Simulation summary

## N on O's site in amorphous In-Ga-Zn oxide (In:Ga:Zn = 1:3:2), at an O site originally bonded to Ga at 1.85 Å, In at 2.09 Å, In at 2.09 Å
r2SCAN results
remark: a learned potential made the glass; not checked against measurements, and a related check on crystals missed; a single hole may be bound too weakly; one site in one model
(+1/0) thermodynamic transition level below the conduction band edge: 0.51 eV
(0/-1) thermodynamic transition level below the conduction band edge: 0.46 eV
(+1/0) thermodynamic transition level above the valence band edge: 1.26 eV
(0/-1) thermodynamic transition level above the valence band edge: 1.31 eV

## Cu on B's site in free-standing monolayer h-BN
dielectric-dependent range-separated hybrid r2SCAN results
remark: the conduction band edge is a weakly bound state; such values missed their lab check
(0/-1) thermodynamic transition level below the conduction band edge: 3.61 eV

## O-vacancy defect in an a-Ga-Zn-O film composition of Ga:Zn = 1:5 (atomic), 150-atom sample no. 7
HISS results
remark: a learned potential made the glass; not checked against measurements; corrected for the glass's own relaxation
EC − ε(+2/0) with each charge state at its lowest-energy site: 0.10 eV

## H interstitial defect in amorphous InGaZnO4, cooling rate = 270 K/ps, 168-atom sample no. 2
DD-PBE0 results
remark: a learned potential made the glass; not checked against measurements
E_CBM − ε(+1/-1) for the lowest-energy site at each q (hydride only at q = -1): -0.41 eV
EC − ε(+1/-1) with each charge state at its lowest-energy site: -0.06 eV

## oxygen interstitial defect in amorphous In-Ga-Zn oxide of metal composition In:Ga:Zn = 10:1:1, at a site where it rests at charge 0 as a peroxide ion, with O bonded to In at 2.24 Å, Ga at 2.26 Å, In at 2.27 Å, and O bonded to In at 2.14 Å, In at 2.29 Å
DD-PBE0 results
remark: a learned potential made the glass; not checked against measurements, and a related check on crystals missed; a single hole may be bound too weakly; one site in one model
(0/-1) thermodynamic transition level below the conduction band edge: 0.44 eV
(-1/-2) thermodynamic transition level below the conduction band edge: 1.12 eV
(0/-1) thermodynamic transition level above the valence band edge: 2.27 eV
(-1/-2) thermodynamic transition level above the valence band edge: 1.60 eV

## peroxy linkage formed by self-trapped holes (charge state +2) in an amorphous oxide of In and Ga in the atomic ratio 1:5, on atoms within a few Å of an O site at the top of the valence band, originally bonded to Ga at 1.77 Å, Ga at 1.81 Å
HISS results
remark: a learned potential made the glass; not checked against measurements, and a related check on crystals missed; one site in one model
(+2/0) thermodynamic transition level below the conduction band edge: 2.46 eV
(+2/0) thermodynamic transition level above the valence band edge: 1.33 eV

## one N atom replacing one O atom in amorphous In-Ga oxide (In:Ga atomic ratio 2:1), at an O site originally bonded to Ga at 1.90 Å, In at 2.14 Å, In at 2.20 Å, In at 2.43 Å
HSE06 (relaxed in HSE06) results
remark: a learned potential made the glass; not checked against measurements, and a related check on crystals missed; one site in one model
(+1/0) thermodynamic transition level below the conduction band edge: 0.51 eV
(0/-1) thermodynamic transition level below the conduction band edge: 0.80 eV
(+1/-1) thermodynamic transition level above the valence band edge: 1.89 eV
(+1/0) thermodynamic transition level above the valence band edge: 2.04 eV
(0/-1) thermodynamic transition level above the valence band edge: 1.75 eV

## interstitial O in amorphous Ga-Zn-O with an Ga/Zn atomic ratio of 2/1, at a site where it rests at charge 0 as a peroxide ion, with O bonded to Ga at 1.89 Å, Zn at 2.22 Å, and O bonded to Ga at 1.86 Å, Zn at 2.05 Å
HISS results
remark: a learned potential made the glass; not checked against measurements, and a related check on crystals missed; one site in one model
(0/-2) thermodynamic transition level below the conduction band edge: 2.01 eV
(0/-2) thermodynamic transition level above the valence band edge: 2.26 eV